Formula & Symmetry & Theory & Remark & Alloy formation enthalpy from the I-42d parent compounds ZnGeAs$_{2}$ and ZnGeP$_{2}$ [meV atom⁻¹] \\
\hline
ZnGeAsP & I2$_{1}$2$_{1}$2$_{1}$ & PET-OMat-S (machine-learned potential) & - & 8.521 \\
ordered ZnGeAs$_{0.5}$P$_{1.5}$ & C2 & SCAN & doubtful: it includes the strain energy of another functional's geometry & 3.890 \\